DFT-r2SCAN gives SrZn2InAl in I4mm a resistivity times mean free path along worst axis of 13.7 ×10⁻¹⁶ Ω m². r²SCAN with spin–orbit coupling gives rhombohedral Mg2In3CrS8 in R-3m a magnetic anisotropy constant of 0.013 MJ/m³ and a magnetic anisotropy energy of 0.024 meV per magnetic atom.